[HSE06 on r²SCAN geometries] amorphous In-Ga-Zn oxide (In:Ga:Zn = 1:1:4), Zn atom (neighbours O at 1.90, 1.92 and 1.94 Å; nearest metal Zn at 2.91 Å; 2.16 Å from the defect) at an O vacancy (charge +1; the missing O was bonded to 1 In, 1 Ga and 1 Zn; nearest metals In at 1.9 Å, Zn at 2.2 Å, Ga at 2.8 Å, Zn at 3.1 Å and Zn at 3.3 Å) (remark: not checked against measurements; a learned potential made the glass; it may ionize in a larger cell; the isotropic part lacks core polarization; this form is never the stable one in HSE06): isotropic part of the ⁶⁷Zn hyperfine interaction = 29.1 MHz, smallest-magnitude principal value of the ⁶⁷Zn hyperfine tensor = 27.1 MHz, zinc-67 principal hyperfine parameter A of intermediate magnitude = 28.2 MHz, ⁶⁷Zn HFC tensor principal value of greatest magnitude = 32.1 MHz